DFT results

Compound, Symmetry, Theory, Remark, Result, observed
Ce2Ru2Pb, Cmmm, r2SCAN, -, small-sphere absorption in water over the 400–700 nm range 9.9 μm²/μm³; small-sphere absorption in water over the 700–1350 nm range 3.2 μm²/μm³, -
MgTi2Pt2CuZn2, P-4m2, r2SCAN, -, Ti 3d orbital occupancy per atom 3.1; normalized first moment of the occupied Ti 3d projected density of states about EF -1.93 eV; Pt 5d orbital occupancy per atom 9.0; normalized first moment of the occupied Pt 5d projected density of states about EF -3.87 eV; Cu 3d orbital occupancy per atom 9.7; normalized first moment of the occupied Cu 3d projected density of states about EF -3.16 eV, -
ZrNiRhIr, Pmmm, r2SCAN, -, bare Drude plasma energy 5.13 eV; smallest principal Drude plasma energy ħω_p 4.65 eV; energy of the lowest-lying plasmon 9.39 eV; αs (opaque sample) 40 %; T_vis of a 10 nm film 14 %; width of the photon-energy range with hyperbolic dispersion 0.00 eV, -
BiCu2VO6, P-1, r2SCAN, -, energy above hull (E_hull) 33 meV per atom; crystal binding energy relative to isolated atoms 4.72 eV per atom; volumetric mass density 6.30 g/cm3; formation enthalpy with spin-orbit coupling -1.500 eV per atom, -
C8H2Cl5N, P21/m, r²SCAN+rVV10, -, Cl 3p orbital occupancy per atom 5.0; mean energy of the filled chlorine 3p states measured from the valence band edge -2.99 eV, -
C10H8Cl2I2N2Pt, C2/c, r²SCAN+rVV10 shifted to the HSE06 gap, -, "E_onset (direct absorption, α = 1/μm) 3.72 eV; calculated E_onset − Eg 0.08 eV; E_onset (direct absorption, α = 10/μm) 4.22 eV; direct contribution to the absorption coefficient at 589 nm 0.00 per μm; ideal solar conversion efficiency of a 0.5 micron thick PV cell without phonon-assisted absorption 0.4 %", -
C15H15N3O5Zn, P-1, r²SCAN+rVV10, -, effective electron mass along a direction 4° from [010] 18 m₀; electron effective mass in a direction tilted 9 degrees from the a axis 27 m₀, -
Cs2GaVBr6, Fm-3m, r²SCAN+U+rVV10, -, effective mass of electrons 29.00 m₀, -
MgIn2Ga6, P6/mmm, r2SCAN, -, average Bader volume per Mg atom 9.5 Å^3; average Bader volume per In atom 24.5 Å^3; average Bader volume per Ga atom 22.4 Å^3, -
Ti4Mn3Ru, P4/mmm, r2SCAN, -, unscreened plasma frequency 4.19 eV; r.m.s. Fermi speed 3.76 ×10⁵ m/s; electrical resistivity times electron MFP 11.4 ×10⁻¹⁶ Ω m²; smallest intraband plasma frequency 2.91 eV; maximum plasma energy ħω_p 4.70 eV; ρ × λ (best axis) 8.77 ×10⁻¹⁶ Ω m², -
Fe5(PO4)4, P-1, HSE06, -, calculated VBM–CBM gap 1.64 eV, -
Sc2IrGe2, P4/mbm, r2SCAN, -, average interband dielectric loss factor ε″ over the 800–2500 nm band 18, -
HfZrSeS5, Pm, r²SCAN+rVV10, -, effective mass of electrons in the layer plane 0.39 m₀; me* (DOS) 1.7 m₀; effective conduction band density of states (300 K) 5.4e+19 cm⁻³; energy separation to the next conduction band 0.29 eV; hole mass 0.80 m₀; in-plane effective mass of holes 0.57 m₀, -
MnTiS4, P2/m, r²SCAN+rVV10, -, effective mass of electrons 1.10 m₀, -
Li2YPuO6, R-3, r2SCAN, -, "valence-band hole effective mass within the ab plane 5.8 m₀; c-axis hole mass mh,c 5.5 m₀", -
C12H9ClN2O2Ru, P-1, r²SCAN+rVV10 shifted to the HSE06 gap, -, principal refractive index at 589 nm (axis inclined 38° to c) 1.66; index of refraction at 589 nm along a principal axis tilted 28° from b 2.07; refractive index at 589 nm for light polarized at 30° to a 2.19, -
La2RhCuGe2, P-6m2, r2SCAN, -, calculated VBM–CBM gap 0.00 eV, -
MgZrPd2Al2, P-3m1, r2SCAN, -, width of the photon-energy range with hyperbolic dispersion 0.00 eV; average interband dielectric loss factor ε″ over the 800–2500 nm band 25, -
KCo2SbCl8, R-3, r²SCAN+U+rVV10 shifted to the HSE06 gap, -, "E_onset (direct absorption, α = 1/μm) 3.81 eV; calculated E_onset − Eg 0.03 eV; E_onset (direct absorption, α = 10/μm) 3.81 eV; direct contribution to the absorption coefficient at 589 nm 0.00 per μm; ideal solar conversion efficiency of a 0.5 micron thick PV cell without phonon-assisted absorption 0.2 %", -
C9H15BN8, P-1, r²SCAN+rVV10, -, valence-band hole effective mass at an angle of 2° to a 12 m₀; hole effective mass at 8° from the c axis 25 m₀, -
ZrFe5Ga7, Imm2, r2SCAN, -, EFG tensor eigenvalue Vzz for Zr 2.98 ×10²¹ V/m²; Zr-site field-gradient asymmetry parameter 0.32; Zr quadrupolar coupling constant CQ (absolute value) 12.7 MHz; maximum zirconium nuclear quadrupole resonance (NQR) frequency 3.73 MHz, -
HfZrCo4B4, P4/mmm, r2SCAN, -, Hf 5d orbital occupancy per atom 2.9; normalized first moment of the occupied Hf 5d projected density of states about EF -3.54 eV; Zr 4d orbital occupancy per atom 2.9; normalized first moment of the occupied Zr 4d projected density of states about EF -3.22 eV; Co 3d orbital occupancy per atom 7.8; normalized first moment of the occupied Co 3d projected density of states about EF -2.27 eV, -
SrBiSb, P21/m, r²SCAN+rVV10, -, elastic tensor component C46 0.7 GPa, -
Sc2RuZn4, P4/nmm, r2SCAN, -, R at λ = 450 nm 56 %; R at λ = 550 nm 54 %; R at λ = 633 nm 56 %; R at λ = 650 nm 58 %, -
Zr2VAu, P4/mmm, r2SCAN, -, small-sphere absorption in water over the 400–700 nm range 13 μm²/μm³; small-sphere absorption in water over the 700–1350 nm range 5.7 μm²/μm³, -
mullite-type NdMn2O5, -, HSE06, 4f moments left out, magnitude of the largest Mn magnetic moment within atomic spheres 3.28 Bohr magnetons, "NdMn2O5 (phase not stated): ordered moment 2.9 μB (for Mn, 1.5 K, Mn4+ site, helical order, neutron diffraction)"
Sc2MnAlC, P4/mmm, r2SCAN, -, density of states at the Fermi level 0.27 per eV per atom, -
MnInSn2Se4, P2/m, r²SCAN+rVV10, -, density of states at the Fermi level 0.24 per eV per atom, -
FeNb2VSe10, Pm, r²SCAN+rVV10, -, volume 21.7 Å³/atom, -
ZrCl, R-3m, r²SCAN+rVV10, -, real part of the relative permittivity at 633 nm 10; imaginary part of the dielectric function at 633 nm 6.7, -
Bi4V2O11, P21/c, r2SCAN, -, elastic tensor component C44 23.0 GPa; elastic tensor component C55 40.1 GPa; elastic tensor component C66 37.1 GPa; elastic tensor component C15 -25.4 GPa; elastic tensor component C25 -1.9 GPa; elastic tensor component C35 6.0 GPa, -
Na2Ni(SeO4)2·2H2O, P-1, r²SCAN+U, -, average Na Bader charge 0.90 e; average Ni Bader charge 1.42 e; average H Bader charge 0.64 e; average Se Bader charge 2.96 e; average O Bader charge -1.17 e, -